## heavily tellurium-doped AlAs (F-43m, 1.4×10²¹ dopant atoms/cm³ on 6.25% of the arsenic sites), periodic array of neutral dopants, at the undoped r2SCAN lattice, no spin-orbit coupling
r2SCAN results
remark: the same calculation in HSE06 missed its lab check
m*_opt (undoped host, rigid bands, same electron concentration): 0.440 mₑ
unscreened plasmon energy of the undoped host at matched electron density in the rigid-band approximation (RBA): 2.07 eV

## GaAlAs₂ (space group P-4m2) with 12.5% of the Al atoms replaced by Mg (1.4×10²¹ cm⁻³), ordered alloy, periodic array of neutral dopants, at the undoped r2SCAN lattice, no spin-orbit coupling
TASK on r2SCAN geometries results
remark: the same calculation in HSE06 missed its lab check
plasma effective mass of holes (undoped host, rigid bands, same carrier density): 0.503 mₑ
unscreened Drude plasma frequency of the pure host with equivalent rigid-band hole doping: 1.94 eV

## Si3Ge (P-4m2) with P on 1.04% of the Si sites (3.8×10²⁰ cm⁻³), ordered alloy, periodic array of neutral dopants, site beside 4 Si, at the undoped r2SCAN lattice, site symmetry -42m, no spin-orbit coupling
LAK on r2SCAN geometries results
remark: the same calculation in HSE06 missed its lab check; another form is close in energy, and other methods may prefer it; the sampled k-points may miss some valleys
optical effective mass of the undoped host with the same number of electrons added in a jellium background: 0.440 mₑ
unscreened ħω_p (undoped host, same electron count, jellium background): 1.09 eV

## Si₃Ge (P-4m2) with a substitutional As concentration of 3.8×10²⁰/cm³ (1.04% of Si lattice sites), ordered alloy, periodic array of neutral dopants, site beside 2 Si and 2 Ge, at the undoped r2SCAN lattice, site symmetry mm2, no spin-orbit coupling
LAK on r2SCAN geometries results
remark: the same calculation in HSE06 missed its lab check; another form is close in energy, and other methods may prefer it
m*_opt (undoped host, rigid bands, same electron concentration): 0.440 mₑ
unscreened plasmon energy of the undoped host at matched electron density in the rigid-band approximation (RBA): 1.09 eV